Computed values

- NaCl-type AsTb: HSE06 hybrid DFT intrinsic Seebeck coefficient at room temperature with DOS scattering -6 uV/K, intrinsic Seebeck coefficient at 600 K with DOS scattering -8 uV/K, intrinsic Seebeck coefficient at 900 K with DOS scattering -9 uV/K
- MgSnAsP (space group I212121): HSE06+SOC intrinsic Seebeck coefficient at 900 K with DOS scattering -939 uV/K
- half-Heusler NiSbY: HSE06+SOC intrinsic Seebeck coefficient at room temperature with DOS scattering 603 uV/K, intrinsic Seebeck coefficient at 600 K with DOS scattering 303 uV/K, intrinsic Seebeck coefficient at 900 K with DOS scattering 200 uV/K
- rhombohedral BiSe3Si (space group R-3, rhombohedral): HSE06+SOC intrinsic Seebeck coefficient at 600 K with DOS scattering -441 uV/K, intrinsic Seebeck coefficient at 900 K with DOS scattering -258 uV/K